Calculated properties

crystal & space group & method & remark & formation energy per atom [eV atom⁻¹] \\
\hline
LuHOSe & P2₁/m, monoclinic & MACE-MPA-0+D3(BJ) (machine-learned potential) & - & -2.13 \\
Co₄Fe₄Pd₃PtNi₄ & C2/m, monoclinic & GGA-PBEsol & - & 0.01 \\
MgHg2S3 & Cm & r²SCAN & - & -0.70 \\
Ca₂WO₅ & C2, monoclinic & WC & doubtful: it includes the strain energy of another functional's geometry & -2.77 \\